Computed values

Formula & Case & Method & Remark & Isotropic ²⁹Si hyperfine parameter A_iso [MHz] & Anisotropic part b of the silicon-29 hyperfine interaction (where A∥ = a + 2b) [MHz] \\
\hline
Si-I & tantalum interstitial (Taᵢ), charge +2, spin 3/2, about Td symmetry, nucleus: Si with 4 Si at 2.35 to 2.36 Å, 6.1 Å from the atom with the most spin, mean of 24 alike & DD-PBE0 on HSE06 geometries & sensitive to the k-mesh; the isotropic part lacks core polarization & -1.70 & -0.33 \\
4H-SiC & iron interstitial (Feᵢ), 4H polytype, charge -1, spin 1/2, about C1 symmetry, nucleus: Si with 4 C at 1.88 to 2.00 Å and 1 Fe at 2.22 Å, 2.22 Å from the atom with the most spin & PBEsol on HSE06 geometries & the isotropic part lacks core polarization & 4.60 & -3.75 \\